Formula; Space group; System; Functional; Remark; Result
CsLi₃Ta₃NbS₁₂; R3̄, no. 148; -; HSE06; doubtful: the cell and its end members may not have kept one structure; mixing energy relative to CsLi₃Ta₄S₁₂ and CsLi₃Nb₄S₁₂ in the Im3̄ structure -0.107 meV atom⁻¹
Ba₄TeI₄; C2/m, no. 12; -; HSE06; -; D(E) averaged from about 0.2 eV below to about 0.2 eV above EF 0.360 states/eV per atom
Fe₅Co₂Pt₂Ni(110) slab; P4mm, no. 99; 5.7 Å film; r2SCAN+rVV10; -; WF 4.93 eV
Ba₂CuO₃; Immm, no. 71; P_{O} (next to 1 Cu), 1 in 15; LDA; -; D(E) averaged from about 0.4 eV below to about 0.4 eV above EF 0.243 states/eV per atom